Simulation summary

cubic Cd3MgTe4 [P-43m, #215] | DFT-PBEsol (remark: without LO-TO splitting) | highest phonon wavenumber at q = 0 (without LO–TO splitting) 245 cm^-1
rhombohedral In2Sb2S3Se3 [R3m, #160], +2% equibiaxial strain in (0001) | HSE06+D3(BJ) | computed bandgap 1.22 eV